DFT results

At the HISS + transition-state theory with a kT/h prefactor level, a regular C-O bond near the SiO2/4H-SiC(1-100) interface (0.4 Å into the amorphous SiO2 from interface 1, total charge 0, reaction: C-O + H2O → C-OH + H-O) (remark: one path at one site in one model; may include a change elsewhere in the stack; more than one step, with one saddle converged; the products have a lower arrangement; not checked against measurements) shows a common logarithm of the zero-point-corrected back-reaction rate in s⁻¹ at 125 °C of -7.5 and a common logarithm of the zero-point-corrected back-reaction rate in s⁻¹ at 400 °C of 1.0.
According to HSE06-D3(BJ) on r2SCAN+rVV10 geometries, one S atom on free-standing graphene with a single C vacancy whose 3 rim atoms are replaced by N (remark: barely checked against measurements) has an adsorption energy at the most favorable site (isolated-atom reference, positive if exothermic) of 2.18 eV and an energy of the most stable site referenced to the pristine-sheet adatom of -1.65 eV.
According to r2SCAN+rVV10, a top Cu atom (originally bonded to 3 Cl) carrying 1 hfac (the surface has 1 Cl fewer) on CuCl(110) slab (surface unit cell of 1.60 nm²) (remark: the whole slab distorted, so it may not be the real surface) has a q_Bader(Cu) of 0.68 e, a Q_Bader(ligands, total) of -0.89 e, a displacement of the Cu atom toward the vacuum of -0.14 Å, a length of the shortest bond between Cu and a surface atom of 2.21 Å and a number of unbroken bonds between the Cu atom and the surface of 2.
At the r2SCAN meta-GGA level, a single O atom inserted into amorphous Ti38B25N37 (single cell, highest saddle point on the lowest-barrier percolation path, Ti neighbors at 1.82, 1.85 and 1.91 Å, no ZPE correction) (remark: not checked against measurements; for H in metallic glasses such barriers are mostly above the measured ones; a learned potential made the glass) shows an activation energy for permeation per atom relative to triplet O2 gas of -1.12 eV.
At the TASK on r2SCAN geometries level, 1.4×10²¹ cm⁻³ Mg-doped InAlP2 (P-4m2 host, In-site dopant fraction 12.5%) (ordered alloy supercell, periodic charge-neutral doping, pristine r2SCAN lattice constants, SOC not included) (remark: not checked against measurements) shows a depth of the Fermi level below the VBM (pristine host, same hole density, compensating jellium) of 0.303 eV.
At the DFT (PBEsol) level, the band of the antisymmetric Al-N stretch of N bonded to three Al and Hf (3 modes per cell) at the reacting site after the step N-H* + N-Hf(NH2)3* → (N)2Hf(NH2)2* + NH3 (earlier: HfCl4 binds at N-H and loses Cl as HCl, then NH3 replaces the grafted group's Cl with NH2, releasing HCl (three times)) on AlN(10-10) fully covered with Al–NH2 and N–H groups (one adsorbate per top-layer Al or N) (0.9 nm² supercell) (remark: the product may have lower forms) shows a mean length of the bonds involved in the stretch of 1.865 Å.
At the r2SCAN meta-GGA level, the point defect Cu_In in ZB InP (μ_tot(q = -1) = 1 μB, μ_tot(q = -2) = 0 μB) (remark: such barriers missed their lab check, and real ones can be far lower) shows an E_b,n (classical, CC diagram, q = -1 before capture) of 0.34 eV, an electron capture barrier from Marcus theory (initial charge state -1) of 0.42 eV and a Marcus barrier for valence-band hole capture by the -2 charge state of 0.56 eV.
According to HSE06-D3//r2SCAN+rVV10, C2H4 adsorbed on fluorinated rutile SnO2(110), with 4.7 terminal F and 4.7 bridging F per nm² (coverage 0.78 per nm², intact) (remark: not checked against measurements; depends on the slab's thickness) has an adsorption energy E_ads (negative = exothermic) of -0.39 eV.
At the RPBE on r2SCAN geometries level, vacancy-mediated vanadium diffusion in tetragonal Nb4N3 (I4/mmm, #139) (Nb-site substitutional–vacancy pair, vacancy also on the Nb site) shows a m_V, lowest-energy state of 1.04 Bohr magnetons.
According to PBEsol on HSE06 geometries, Te on Si's site next to a vacancy of Si in diamond cubic Si (Fd-3m) (charge 0, spin 1, about C3v symmetry) (remark: such values missed their lab check; the ground state is unsure; not corrected for spin contamination) has a spin-spin contribution to the zero-field splitting D of 527 MHz and an absolute value of the rhombic ZFS parameter E (spin-spin part) of 0.00 MHz.
According to r2SCAN meta-GGA, vacancy-mediated Be diffusion in cubic Au (Fm-3m, #225) (Au-site substitutional–vacancy pair, vacancy also on the Au site) has a Bader charge on Be in the most stable configuration of 1.63 e, a m_Be, lowest-energy state of 0 Bohr magnetons, a defect relaxation volume in the ground state of -9.9 Å^3 and a shortest Be-Au distance in the lowest-energy state of 2.32 Å.
According to LAK on r2SCAN geometries, an O atom (bonded to 4 In; 2.78 Å from the defect) at an O vacancy holding two H (charge 0; as two H on metals; the missing O was bonded to 2 In and 1 Zn; nearest metals Zn at 2.0 Å, In at 2.2 Å, In at 2.5 Å, Zn at 2.7 Å and In at 3.5 Å) in amorphous In-Zn oxide (In:Zn = 5:1) (remark: such values missed their lab check; a learned potential made the glass; includes a lasting rearrangement of the glass) has a NQCC C_Q for ¹⁷O of 1.99 MHz.
According to PBEsol on HSE06 geometries, a nearest-neighbor Si_C–F_i pair in 4H-SiC (4H polytype, charge 0, spin 1/2, on the hexagonal site of C, about Cs symmetry, nucleus: F with 4 Si at 1.90 to 2.07 Å, part of the defect, 1.9 Å from the atom with the most spin) (remark: this charge is never the stable one) has a N↑ − N↓ in the atom's Voronoi cell of 0.068 electrons.
According to r2SCAN+rVV10//rev-vdW-DF2, CHOH on the (10-15) face of ruthenium precovered by 1,3-cyclohexadiene at 1.2 per nm² (1.69 nm² cell, chd: 1,3-cyclohexadiene) (remark: the same calculation in rev-vdW-DF2 missed its lab check on clean surfaces; the clean surface's cell may differ in width) has a change in adsorption energy relative to the clean surface (positive = weaker binding) of -0.03 eV.
According to LAK on r2SCAN geometries, an O atom (bonded to 2 In and 2 Ga; 2.79 Å from the defect) at interstitial H (charge +1; as a hydroxyl; nearest metals Ga at 2.5 Å, Zn at 2.6 Å, Zn at 2.8 Å, In at 2.9 Å and In at 2.9 Å) in amorphous In-Ga-Zn oxide (In:Ga:Zn = 2:3:1) (remark: such values missed their lab check; a learned potential made the glass; the sign means little, as η is near 1) has a NQCC C_Q for ¹⁷O of 2.65 MHz.
According to RPBE, Bi impurity at the Σ9 (221)[1-10] symmetric tilt grain boundary in body-centered cubic Mo (Γ = 1/0.89 atoms/nm²) (remark: only its sign in r2SCAN was checked against measurements) has a Rice-Wang change in work of separation per solute atom, solute left in its as-cleaved position (negative if embrittling) of -1.85 eV.
At the PBEsol on HSE06 geometries level, a nearest-neighbor Sc_Zr–Y_Zr pair in monoclinic ZrO2 (charge -1, spin 1/2, about C1 symmetry, nucleus: Zr with 7 O at 2.06 to 2.29 Å, 4.88 Å from the atom with the most spin) (remark: this charge is never the stable one; the isotropic part is numerically unsure by about 3 MHz; the isotropic part lacks core polarization) shows a ⁹¹Zr isotropic hyperfine coupling constant of -0.66 MHz.
At the LAK ΔSCF on r2SCAN geometries level, an In atom (with a share of the trapped electrons; neighbours O at 2.11, 2.21, 2.29 and 2.35 Å; nearest metal Zn at 2.64 Å; 1.54 Å from the defect) at an O vacancy (charge 0; the missing O was bonded to 2 In and 2 Zn; nearest metals In at 1.5 Å, Zn at 1.9 Å, Zn at 2.4 Å, In at 2.5 Å and Zn at 2.9 Å) in amorphous In-Zn-O with In:Zn = 1:2 (remark: not checked against measurements; a learned potential made the glass; includes a lasting rearrangement of the glass) shows a core-electron binding energy shift ΔCEBE of In 3d from the In mean in the defect-free film of -0.31 eV.
According to r2SCAN meta-GGA, an O atom (bonded to 3 Ga and 1 Zn; 3.23 Å from the defect) at interstitial H (charge +1; as a hydroxyl; nearest metals Ga at 2.3 Å, Ga at 2.8 Å, Ga at 2.9 Å, Zn at 2.9 Å and Ga at 3.1 Å) in amorphous Ga-Zn-O with Ga:Zn = 5:1 (remark: such values missed their lab check; a learned potential made the glass) has a NQCC C_Q for ¹⁷O of -2.38 MHz and an asymmetry parameter of the nuclear quadrupole interaction of 0.45.
At the HSE06 hybrid DFT level, a nearest-neighbor Cd_Ga–Zn_Ga pair in wurtzite GaN (charge-state-specific ground-state geometry) (remark: the pair may not be bound; its two charges lie on unlike sites or axes; not checked against measurements) shows a CTL (-1/-2) referenced to the valence band edge, cell volume changed hydrostatically by -1.5% of 1.307 eV, a CTL (-1/-2) referenced to the valence band edge, cell volume changed hydrostatically by +1.5% of 1.272 eV, a (-1/-2) charge transition level above the VBM at -2% biaxial strain in the (001) plane of 1.357 eV, a (-1/-2) charge transition level above the VBM at +2% biaxial strain in the (001) plane of 1.094 eV, a (-1/-2) charge transition level above the VBM at -1% strain under uniaxial stress along [100], most favorable defect orientation of 1.303 eV and a (-1/-2) charge transition level above the VBM at +1% strain under uniaxial stress along [100], most favorable defect orientation of 1.267 eV.
At the transition-state theory on r2SCAN+rVV10 level, the ligand transfer F* + TiCl4 → Cl* + TiFCl3, which hands Cl to a top Sc atom (originally bonded to 5 F) on ScF3(100) surface at its five-coordinated site (surface unit cell of 1.62 nm²) (remark: this method missed its lab check on barriers; a higher saddle may lie on the way; a lower path may exist; the products lie above the transition state) shows a log10 k_ads→TS (s⁻¹) at 150 °C, adsorbed state as reactant of 4.0, a log10 k_ads→TS (s⁻¹) at 250 °C, adsorbed state as reactant of 5.8 and a log10 k_ads→TS (s⁻¹) at 350 °C, adsorbed state as reactant of 7.0.
At the ωB97M-V/C-PCM//B3LYP-D4 level, HF-induced Si–C bond rupture in SiF3-CH2Si(OH)3 (a molecular model of SiC or SiCO) in aqueous media (explicit solvation by 3 further H2O, 1 mol dm⁻³ etchant, by an associative mechanism) (remark: this method missed its lab check) shows a free energy of activation ΔG_act (25 °C, max. rise from reactants or any prior minimum) of 143.3 kJ mol⁻¹ and a log10 of the Eyring rate constant per bond (s⁻¹) at 25 °C and 1 M etchant of -12.3.
According to HSE06-D3(BJ)//r2SCAN+rVV10, the reaction O-H* + O-Hf(NEt2)3* → (O)2Hf(NEt2)2* + HNEt2 (later ligand exchange; following O-H* + Hf(NEt2)4 → O-Hf(NEt2)3* + HNEt2; the grafted Hf is bonded to two O of the surface) on hydroxylated monoclinic HfO2(-111), with 2.3 terminal OH and 2.3 bridging OH per nm² (1.31 nm² cell) (remark: r2SCAN+rVV10 missed its lab check on barriers; a higher saddle may lie on the way; the path ends above the lowest product, and the step's own rise may be far lower) has an overall energy barrier including desorption (largest rise from any state to a later one) of 1.25 eV.
According to PBEsol on rescaled r2SCAN geometries, an extra H atom in amorphous Ru37Ta37N26 (in one cell, at the highest saddle of the easiest endless path, with nearby atoms Ru 1.68, Ru 1.71, Ta 1.92 Å away, without zero-point energy) (remark: not checked against measurements; for H in metallic glasses such barriers are mostly above the measured ones; a learned potential made the glass) has an E_a,perm (per atom, vs. H2 gas) of 0.31 eV and a diffusion barrier of 0.84 eV.